Simulation summary

monoclinic Sn2SSe3 (No. 5) by PET-OMat-S (machine-learned potential) (remark: doubtful: it relaxed to a cell whose proportions differ from the given one's by over 8%) → E_form -0.32 eV per atom
CuPt-ordered In2PAs by PBE+D3(BJ) → E_form -0.20 eV per atom
tetragonal Ba2HfZrO6 (No. 123) by SevenNet-l3i5 (machine-learned potential) → E_form -3.31 eV per atom
Li2FeTe2 (P-4m2) by PET-OMat-S (machine-learned potential) (remark: not the ground state) → E_form -0.50 eV per atom
tetragonal Sr2HfPbO6 (No. 123) by PW91 (remark: doubtful: it includes the strain energy of another functional's geometry) → E_form -2.56 eV per atom
Sn2Ge5Si (P3m1) by rSCAN → E_form 0.08 eV per atom
tetragonal MgLa2O4 (No. 139) by rSCAN (remark: doubtful: it includes the strain energy of another functional's geometry) → E_form -3.52 eV per atom
orthorhombic Li2Pt5Zn5 (No. 35) by PET-MAD-S 1.6 (machine-learned potential) → E_form -0.45 eV per atom
trigonal In3PSb2 (No. 156) by GGA-PBEsol → E_form -0.07 eV per atom
trigonal Sn4SiC3 (No. 156) by r²SCAN (remark: doubtful: it includes the strain energy of another functional's geometry) → E_form 1.15 eV per atom
rhombohedral GaInAsSb (No. 160) by LDA → E_form -0.19 eV per atom
orthorhombic Ge2SSe (No. 38) by rev-vdW-DF2 → E_form -0.28 eV per atom
orthorhombic MoTaW2 (No. 35) by GGA-PBEsol → E_form -0.07 eV per atom
tetragonal NbCo2Ni (No. 123) by r2SCAN+rVV10 → E_form -0.09 eV per atom
monoclinic La3Co4In4 (No. 12) by GGA-PBE → E_form -0.14 eV per atom
ZrPtSi (F-43m) by GGA-PBE → E_form -1.03 eV per atom
trigonal Mg2CdZnO4 (No. 156), 10% unlike-species pairs, P3m1 ordering by GGA-PBEsol → E_form -1.95 eV per atom
tetragonal Ba2TiSnO6 (No. 123) by GGA-PBE → E_form -2.63 eV per atom
cubic SrSnO3 (Pm-3m) by GGA-PBEsol → E_form -2.29 eV per atom
monoclinic Sr2LaTaN4 (No. 12) by GGA-PBE → E_form -1.03 eV per atom
orthorhombic BaSrZr2O6 (No. 25) by SCAN (remark: doubtful: it includes the strain energy of another functional's geometry) → E_form -3.66 eV per atom
monoclinic Au3In2Sn (No. 12) by GGA-PBEsol → E_form -0.10 eV per atom
orthorhombic AsGaS2Te (No. 44) by LDA (remark: doubtful: it includes the strain energy of another functional's geometry) → E_form -0.18 eV per atom
SnGeSi2O8 (I-4m2) by GGA-PBEsol → E_form -2.06 eV per atom